Computed values

| crystal | space group | case | method | outward displacement of the outermost Ba atoms relative to the slab centre [Å] |
|---|---|---|---|---|
| BaAl<sub>2</sub>Se<sub>4</sub> (barium aluminum selenide) | No. 66 | (010) face, terminated by half a layer of Ba over Se | r2SCAN+rVV10 | -0.51 |